Within GGA-PBEsol, InGaAl2O6 in Cm, No. 8 (remark: doubtful: the cell and its end members may not have kept one structure) is found to have an energy relative to the composition-weighted average of GaAlO3 and InAlO3 in their Cm forms of -26.75 meV atom⁻¹.